formula  symmetry  case  functional  volume [A^3/atom]
Cd4SSe3  Cm  +1% [010] uniaxial strain  PBEsol  27
Al2SbCl  P-6m2  -  rev-vdW-DF2  27